DFT results

crystal, space group, theory, remark, formation energy [eV per atom]
PtCo₃Ge₂, P6̄m2, LAK, doubtful: it includes the strain energy of another functional's geometry, 0.1
Hf₃B₂N, P3̄m1, r2SCAN meta-GGA, -, -1.0
SrCaMg4Al4N8, P1, SevenNet-0 (machine-learned potential), -, -1.1
YSeH, P-6m2, BEEF-vdW, -, -1.4
Sc₅Pt₄Si, P4/mmm, r2SCAN meta-GGA, -, -1.2
ordered ZnS₀.₄Se₀.₂Te₀.₄, Cm, r2SCAN meta-GGA, -, -0.7
CaBi₂SiO₆, R3, DFT (PBEsol), -, -2.1
Co₃Ni₂, R3̄m, r2SCAN meta-GGA, -, 0.0
Nb₅W₄, I4/mmm, PET-OMAD-S (machine-learned potential), -, 0.0
Ir₂PtAl₃, P4/mmm, HSE06 hybrid DFT, -, -1.2
In2Al4As5Sb, P3m1, SCAN, doubtful: it includes the strain energy of another functional's geometry, -0.4
BiInSe₂Te, R3̄m, DFT-LDA, doubtful: it includes the strain energy of another functional's geometry, -0.3